Computed values

At the HSE06 on r²SCAN geometries level, Ce-doped InGaZnO4 (R3m, 11.1% of In sites substituted, 1.4×10²¹ cm⁻³) (gallium and zinc occupying different crystal layers, neutral dopant superlattice, r2SCAN cell parameters of the undoped host, SOC excluded) (remark: not checked against measurements) shows a Ce share of the CB edge of 1.4 % and an E_c(minority spin) − E_c(majority spin) of 0.001 eV.